Q: What does GGA-PBEsol give for Ga4PN3 (space group P3m1) (remark: doubtful: it includes the strain energy of another functional's geometry)?
A: The energy of mixing from GaN and GaP in the P63mc structure is 193.8 meV/atom.